Calculated properties

- ScRuPtAl (space group Pmmm): r²SCAN number of 3p electrons per aluminum atom in filled states 2.3, occupied Al 3p band centre relative to E_F -3.73 eV
- Pd2PtSe6 (space group C2/m): r²SCAN+rVV10 number of 4d electrons per palladium atom in filled states 8.7, occupied Pd 4d band centre relative to E_F -4.26 eV, number of 5d electrons per platinum atom in filled states 8.4, occupied Pt 5d band centre relative to E_F -4.32 eV, number of 4p electrons per selenium atom in filled states 4.3, occupied Se 4p band centre relative to E_F -3.42 eV
- TaRuRhGa (space group I-4m2): r²SCAN number of 5d electrons per tantalum atom in filled states 3.7, occupied Ta 5d band centre relative to E_F -3.58 eV, number of 4d electrons per ruthenium atom in filled states 7.4, occupied Ru 4d band centre relative to E_F -2.82 eV, number of 4d electrons per rhodium atom in filled states 8.3, occupied Rh 4d band centre relative to E_F -3.48 eV
- CaSc4Zn5 (space group P4/mmm): r²SCAN number of 3d electrons per scandium atom in filled states 2.2, occupied Sc 3d band centre relative to E_F -1.55 eV, number of 3d electrons per zinc atom in filled states 9.9, occupied Zn 3d band centre relative to E_F -7.23 eV